Calculated properties

Q: What does PBEsol give for Bi4AsO4I [C2/m] (+2.25% uniaxial strain along [100])?
A: The E_strained − E_unstrained is 2.775 meV/atom and the applied uniaxial stress (σ > 0 for tension) is 2.005 GPa.

Q: What does PBE give for Cu2InScO4 [P-3m1] (+1.5% biaxial strain in the (11-20) plane)?
A: The E_strained − E_unstrained is 5.073 meV/atom and the average in-plane normal stress (+ tensile, − compressive) is 4.040 GPa.

Task: estimate the SevenNet-l3i5+D3(BJ) (machine-learned potential) result for WMoS2Se2 [Pm] (+4.5% uniaxial strain along [100]).
Answer: E_strained − E_unstrained 15.00 meV/atom and applied uniaxial stress (σ > 0 for tension) 5.873 GPa

Q: What does PET-OMat-S (machine-learned potential) give for ReRu [P3m1] (+1.5% biaxial strain in the (0001) plane)?
A: The E_strained − E_unstrained is 12.54 meV/atom and the average in-plane normal stress (+ tensile, − compressive) is 8.824 GPa.